Simulation summary

AuAg2Ta3 (C2/m, no. 12); PBEsol; longitudinal speed of sound in a polycrystal: 4.228 km/s; transverse speed of sound in a polycrystal: 2.046 km/s; elastic Debye temperature: 266.8 K